| crystal | space group | system | method | remark | A$_{iso}$(¹¹⁵In) [MHz] | anisotropic ¹¹⁵In hyperfine interaction constant b (A∥ = a + 2b) [MHz] |
|---|---|---|---|---|---|---|
| bixbyite diindium trioxide | - | fluorine-for-oxygen substitution next to a nitrogen-for-oxygen substitution, charge +1, spin 1/2, about C1 symmetry, nucleus: In with 5 O at 2.17 to 2.21 Å and 1 N at 2.21 Å, 2.21 Å from the atom with the most spin | HSE06 | the isotropic part lacks core polarization | -155 | -2.36 |
| InGaZnO4 | P2/m | interstitial O, Ga and Zn ordered in rows, charge +1, spin 1/2, about Cs symmetry, nucleus: In with 6 O at 2.12 to 2.31 Å, 2.31 Å from the atom with the most spin | r2SCAN on HSE06 geometries | the state is in doubt; the isotropic part lacks core polarization | -21.7 | -0.81 |
| zinc-blende indium monophosphide | - | oxygen-for-phosphorus substitution, charge 0, spin 1/2, about Td symmetry, nucleus: In with 4 P at 2.56 to 2.58 Å, 6.38 Å from the atom with the most spin, mean of 12 alike | HSE06 | the isotropic part lacks core polarization | 81.2 | 2.93 |